MACE-MPA-0 (machine-learned potential) predicts that BaSrBiSbO6 (Cm) (remark: doubtful: the cell is unstable against strain in DFT) has a bulk modulus of 118 GPa. PET-OMAD-S (machine-learned potential) gives CdGePAs (I212121) a bulk modulus of 65 GPa.